Crystal & Symmetry & Functional & Modulus of rigidity [GPa] & Modulus of elasticity [GPa] \\
\hline
Zr$_{2}$O$_{3}$ & #137 & GGA-PBE & 117 & 300 \\